DFT results

Compound; Symmetry; Theory; Result
BNi₂Zn; #12; DFT (r2SCAN); "crystal density 8.15 g/cm³; energy above the lowest-energy combination of other phases 1 meV atom⁻¹; atomization energy per atom 4.53 eV/atom; N(EF) 0.34 per eV per atom"
BiCuP₂S₆; #2; r²SCAN+rVV10; "crystal density 4.04 g/cm³; energy above the lowest-energy combination of other phases 14 meV atom⁻¹; atomization energy per atom 3.57 eV/atom"
AgHg₂InSe₄; #8; DFT (r2SCAN); "crystal density 6.78 g/cm³; energy above the lowest-energy combination of other phases 21 meV atom⁻¹; atomization energy per atom 2.42 eV/atom"
KSc3Se4; P63/mmc; r²SCAN+rVV10; "crystal density 4.47 g/cm³; energy above the lowest-energy combination of other phases 18 meV atom⁻¹; atomization energy per atom 4.91 eV/atom; N(EF) 0.46 per eV per atom"